Computed values

AgF6Se [No. 149] by DFT-r2SCAN => nearest neighbours (Se–F) 1.86 Å, nearest neighbours (Ag–F) 2.32 Å
Cu2RhSn [P4/mmm] by DFT-r2SCAN => nearest neighbours (Cu–Cu) 2.70 Å, nearest neighbours (Rh–Sn) 2.70 Å
Ge2RhSrZn [No. 119] by DFT-r2SCAN => nearest neighbours (Rh–Ge) 2.51 Å, nearest neighbours (Zn–Ge) 2.51 Å, nearest neighbours (Sr–Ge) 3.29 Å
YAu2ZnAl [I-4m2] by DFT-r2SCAN => nearest neighbours (Au–Al) 2.62 Å, nearest neighbours (Au–Zn) 2.62 Å, nearest neighbours (Y–Au) 3.13 Å